vdW-DF-cx gives ScNbVMo [Pm] (+2.25% strain along [100], no Poisson relaxation) a density of states within about 0.2 eV of the Fermi level of 1.329 states/eV per atom and a mean Fermi velocity of 2.705 10⁵ m/s. revPBE predicts that HfN [P63/mmc] (+3.6% uniaxial strain along [0001], other dimensions held) has a density of states within about 0.2 eV of the Fermi level of 0.310 states/eV per atom, an energy relative to the unstrained cell of 23.46 meV/atom and a uniaxial stress, positive in tension of 17.01 GPa. GGA-PBEsol gives FePtNi [Imm2] a density of states within about 0.2 eV of the Fermi level of 0.860 states/eV per atom, a mean Fermi velocity of 3.347 10⁵ m/s, a spin polarisation near the Fermi level of -37.73 % and a largest spin moment on one atom of 2.820 μB. GGA-PBE predicts that ZrN [Fm-3m] (same cell size and shape as TiN) has a density of states within about 0.2 eV of the Fermi level of 0.263 states/eV per atom and a mean Fermi velocity of 12.05 10⁵ m/s. r²SCAN gives Hf4CN3 [Pm-3m] a density of states within about 0.2 eV of the Fermi level of 0.257 states/eV per atom. LDA predicts that Ni3Sn2Bi2 [C2/m] ((001) plane strained biaxially by -0.75%) has a density of states within about 0.2 eV of the Fermi level of 0.452 states/eV per atom, an energy relative to the unstrained cell of 0.925 meV/atom and a mean in-plane stress, positive in tension of -1.175 GPa. GGA-PBE gives PdNiGeSi [Pmn21] (+2.25% shear strain between [100] and [010]) a density of states within about 0.2 eV of the Fermi level of 0.280 states/eV per atom, an energy relative to the unstrained cell of 1.868 meV/atom and a shear stress of 1.857 GPa. LDA predicts that ScTiN2 [P4/mmm] has a density of states within about 0.2 eV of the Fermi level of 0.278 states/eV per atom and a mean Fermi velocity of 6.784 10⁵ m/s. rev-vdW-DF2 gives HfTiIr2Si4 [Pm] a density of states within about 0.2 eV of the Fermi level of 0.539 states/eV per atom. GGA-PBE gives Hf4Si3Ge [P2/m] (pressurized to 10 GPa) a density of states within about 0.2 eV of the Fermi level of 0.378 states/eV per atom. LDA (VWN) gives WMoIrPt [Pmm2] (+2% strain along [001], no Poisson relaxation) a density of states within about 0.2 eV of the Fermi level of 0.527 states/eV per atom and a mean Fermi velocity of 5.230 10⁵ m/s. LDA predicts that Cr [Im-3m] has a density of states within about 0.2 eV of the Fermi level of 0.697 states/eV per atom and a mean Fermi velocity of 5.420 10⁵ m/s. r²SCAN gives Ru3Ir [Pmm2] a density of states within about 0.2 eV of the Fermi level of 0.808 states/eV per atom. AM05 predicts that Hf3W3Ga2 [R32] (+1.5% biaxial (0001) strain at constant perpendicular cell length) has a density of states within about 0.2 eV of the Fermi level of 1.014 states/eV per atom. LAK gives TaMoN2 [Imm2] a density of states within about 0.2 eV of the Fermi level of 0.344 states/eV per atom and a mean Fermi velocity of 4.852 10⁵ m/s. WC predicts that layered LiNiO2 ((0001) plane strained biaxially by +1.6%) has a density of states within about 0.2 eV of the Fermi level of 0.586 states/eV per atom, a mean Fermi velocity of 1.586 10⁵ m/s, a spin polarisation near the Fermi level of 99.96 % and a largest spin moment on one atom of 0.768 μB. GGA-PBEsol predicts that Li6CS [P-6m2] ((0001) plane strained biaxially by +3%) has a density of states within about 0.2 eV of the Fermi level of 0.096 states/eV per atom. RPBE gives Bi2RuAlO6 [R-3] a density of states within about 0.2 eV of the Fermi level of 0.432 states/eV per atom, a spin polarisation near the Fermi level of -89.65 % and a largest spin moment on one atom of 0.697 μB. rev-vdW-DF2 predicts that ScNbSe2Te2 [P-6m2] (same cell size and shape as YNbSe2Te2) has a density of states within about 0.2 eV of the Fermi level of 0.983 states/eV per atom. GGA-PBEsol gives TaNbN [P4/nmm] (+1.6% uniaxial strain along [110], other dimensions held) a density of states within about 0.2 eV of the Fermi level of 0.538 states/eV per atom, an energy relative to the unstrained cell of 4.593 meV/atom and a uniaxial stress, positive in tension of 7.201 GPa. SCAN predicts that W3Re [Immm] (uniaxially strained by -0.8% along [010]) has a density of states within about 0.2 eV of the Fermi level of 0.580 states/eV per atom and a mean Fermi velocity of 6.732 10⁵ m/s. PW91 gives In2Ga3Sb5 [R3m] (remark: doubtful) a density of states within about 0.2 eV of the Fermi level of 0.033 states/eV per atom. GGA-PBEsol predicts that WTiC2 [Pmm2] has a density of states within about 0.2 eV of the Fermi level of 0.839 states/eV per atom and a mean Fermi velocity of 2.657 10⁵ m/s. optB88-vdW predicts that La2RuAlO6 [C2/m] has a density of states within about 0.2 eV of the Fermi level of 0.473 states/eV per atom, a spin polarisation near the Fermi level of -91.01 % and a largest spin moment on one atom of 0.734 μB.